1. BaSbO4B (space group Pnma), Be_B: r2SCAN with HSE06 band edges acceptor ionization energy (-/0) 1.59 eV, (-/0) level's depth below the conduction band minimum 3.24 eV
2. GaMgN (space group P4/nmm), (100) surface plane, outermost layer half a layer of GaMgN, subsurface GaMgN: r²SCAN surface energy 1.1 J/m2